compound & space group & system & functional & result \\
\hline
ordered Sn$_{0.9}$Si$_{0.1}$ & R3m, #160 & under biaxial strain of +3% in the (0001) plane, other dimensions fixed & PBEsol & near-Fermi-level density of states (DOS, window half-width ≈ 0.2 eV) 0.099 states/eV per atom; ΔE vs. the undeformed cell 18.66 meV atom⁻¹; average of the two in-plane principal stresses (tension taken as positive) 2.755 GPa \\
SrCaCuGa & Amm2, #38 & same cell size and shape as SrCaPdGa & HSE06 & near-Fermi-level density of states (DOS, window half-width ≈ 0.2 eV) 0.640 states/eV per atom; mean Fermi velocity ⟨v$_{F}$⟩ 4.869 10⁵ m/s \\